Simulation summary

## ordered Hg0.6Zn0.4Te (space group No. 166)
HSE06 hybrid DFT results
remark: doubtful: it includes the strain energy of another functional's geometry
formation enthalpy: -0.12 eV per atom

## Hf3Cu2AgS8 (space group No. 166)
HSE06 hybrid DFT results
formation enthalpy: -1.16 eV per atom

## Co4NiAl3 (space group No. 99)
r2SCAN meta-GGA results
remark: doubtful: it includes the strain energy of another functional's geometry
formation enthalpy: -0.27 eV per atom

## CrNi2In (space group No. 221)
DFT (PBEsol) results
formation enthalpy: 0.04 eV per atom

## ordered Pt2Ge0.5Si0.5 (space group No. 123)
DFT (PBEsol) results
formation enthalpy: -0.57 eV per atom

## V4RhPt (space group F-43m)
RPA@r2SCAN results
formation enthalpy: -0.25 eV per atom

## Ru4Pt2NiAl7 (space group No. 12)
DFT (PBEsol) results
formation enthalpy: -0.83 eV per atom

## Ga2ScB3N6 (space group P-62m)
PET-OMat-S+D3(BJ) (machine-learned potential) results
remark: doubtful: it relaxed to a cell whose proportions differ from the given one's by over 8%
formation enthalpy: 0.15 eV per atom

## C9H7P3 (space group No. 2)
r2SCAN+D3(BJ) results
formation enthalpy: 0.25 eV per atom

## ordered Zr0.75Ti0.25Se2 (space group No. 71)
r2SCAN meta-GGA results
formation enthalpy: -1.36 eV per atom

## Sr4IrAg3 (space group No. 166)
DFT (PBEsol) results
formation enthalpy: -0.15 eV per atom

## Fe5CoPt6 (space group No. 71)
PET-OMat-S (machine-learned potential) results
formation enthalpy: -0.22 eV per atom

## TiCuB (space group Cmcm)
AM05 results
remark: doubtful: it includes the strain energy of another functional's geometry
formation enthalpy: -0.65 eV per atom

## BaAuO2 (space group Cmmm)
r2SCAN meta-GGA results
formation enthalpy: -1.55 eV per atom

## VRuFeIn (space group F-43m)
HSE06 hybrid DFT results
formation enthalpy: 0.13 eV per atom

## Mg4YSe5 (space group No. 139)
MS0 results
remark: doubtful: it includes the strain energy of another functional's geometry
formation enthalpy: -1.39 eV per atom